Calculated properties

Formula	Case	Theory	Remark	Result
free-standing (111) slab of polar orthorhombic (Pca21) Hf0.5Zr0.5O2 with 5 cation layers	polar axis: c, ordering: alternate Hf/Zr planes, surface substitution: O → NH, count on each face: 4 per 45 Å² cell	one-shot HSE06 on r2SCAN+rVV10 orbitals and geometries	not checked against measurements; sensitive to the arrangement of H	change in ionization potential relative to the bare film (from the bulk VBM, averaged over both surfaces) -1.68 eV
dissociation of MoFCl2⁻ into MoCl2 and F⁻ in the gas phase	-	ωB97M-V//ωB97X-D3(BJ)	not checked against measurements	energy of dissociation at 0 K 4.02 eV
gas-phase reaction Al(CH3CH(CH2)CH3)2Br → Al(CH3CH(CH2)CH3)(CH3)Br + CH3CHCH2	-	transition-state theory on r2SCAN-D4//PBE0-D3(BJ) with Lindemann falloff	the same calculation in ωB97M-V missed its lab check on main-group rates	log10 of the rate coefficient in s⁻¹ at 300 °C with N2 as bath gas at 100 Pa 1.1
gaseous Ru(EtCp)Me(CO)2⁻	doublet, anion of: dicarbonyl(ethylcyclopentadienyl)(methyl)ruthenium	ωB97X-D3(BJ)	-	shortest center-to-ligand Ru-C distance 1.808 Å; longest center-to-ligand Ru–C distance 2.383 Å; smallest C–Ru–C bond angle 85 deg; largest carbon–ruthenium–carbon bond angle 93 deg; smallest C-Ru-EtCp angle 121 degrees; largest C-Ru-EtCp angle 132 degrees
ion-pair process [InI3]2(g) + e⁻ → InI3⁺(g) + InI3⁻(g) + e⁻	-	ωB97M-V//ωB97X-D3(BJ)	not checked against measurements	thermodynamic threshold (T = 0 K) 7.83 eV
V_Pd on the Pd/Si-terminated (11-21) surface of Fe2P-type Pd2Si	topmost atoms moved to the most favorable positions found, as-cut periodicity retained	GGA-PBEsol	not checked against measurements; the crystal distorts easily, so it may depend on the cell	effective formation energy with chemical potentials set by the stoichiometric bulk crystal at 300 °C 0.71 eV
surface step cyclo[CH(SiI3)CHCHCHCH]* → (Cp)* + SiI3* on the Ru/Si-terminated CsCl-type RuSi(110) surface	-	r2SCAN+rVV10//rev-vdW-DF2	the same calculation in rev-vdW-DF2 missed its lab check	Ea from the adsorbed reactant 0.90 eV; apparent activation energy relative to the gas-phase reactant -0.81 eV
amorphous oxide with a metal composition of In:Ga:Zn = 1:2:1	Ga atom (bonded to 5 O; 2.42 Å from the defect) at interstitial H (charge -1; as a hydroxyl; nearest metals Ga at 2.4 Å, Zn at 2.5 Å, Zn at 2.5 Å, In at 2.6 Å and Ga at 2.8 Å)	HSE06 on r2SCAN geometries	such values missed their lab check; a learned potential made the glass; metals trap two of the electrons, and in HSE06 such forms are almost never as stable as charge +1	⁷¹Ga C_Q -12.6 MHz